* AgAuSn (F-43m, cubic), neutral Ag vacancy defect, 24 atoms/cell: AM05 density of states within about 0.4 eV of the Fermi level 0.399 states/eV per atom
* Ba2MoSe6W5 (Pm, monoclinic): DFT (PBEsol) (remark: doubtful) density of states within about 0.4 eV of the Fermi level 0.382 states/eV per atom
* Ti6Ga2C (P-62m), Zr substituting for Ti (14-fold site), 1 in 18: hybrid DFT (HSE06) density of states within about 0.4 eV of the Fermi level 0.467 states/eV per atom
* GeMgY (I4/mmm, tetragonal): DFT (r2SCAN) density of states within about 0.4 eV of the Fermi level 0.313 states/eV per atom
* Fe2P-type GePt2, Pd at the Pt position (10-fold site), Pd doping level: 5.56%: DFT (r2SCAN) (remark: doubtful) density of states within about 0.4 eV of the Fermi level 0.206 states/eV per atom
* Si2C (Cm), N substituting for C (site 1 of 4), 1 in 12: DFT (r2SCAN) density of states within about 0.4 eV of the Fermi level 0.136 states/eV per atom
* N5TaY4 (I4, tetragonal), As at the N position (6-fold site), 1 in every 20 substituted: hybrid DFT (HSE06) density of states within about 0.4 eV of the Fermi level 0.175 states/eV per atom
* Mo10PSi5 (I422, tetragonal): hybrid DFT (HSE06) density of states within about 0.4 eV of the Fermi level 0.530 states/eV per atom
* Al2Hf6Ru (P-62m, hexagonal), neutral Ru antisite on the Hf site (13-fold site), 27 atoms/cell: hybrid DFT (HSE06) density of states within about 0.4 eV of the Fermi level 0.660 states/eV per atom
* MoO8Sr4V (Cmmm, orthorhombic), neutral O vacancy defect (next to 1 V), 28 atoms/cell: optPBE-vdW density of states within about 0.4 eV of the Fermi level 0.360 states/eV per atom, spin polarisation near the Fermi level 20.34 %, net spin moment of the cell 4.42 μB, largest spin moment on one atom 1.281 μB
* Ba6IrO2 (C2/m, monoclinic), Ca at the Ba position (next to 3 O), 1 in every 18 substituted: hybrid DFT (HSE06) density of states within about 0.4 eV of the Fermi level 0.545 states/eV per atom
* ordered Ta0.2Nb0.8 (I4/m, tetragonal): HSEsol density of states within about 0.4 eV of the Fermi level 1.134 states/eV per atom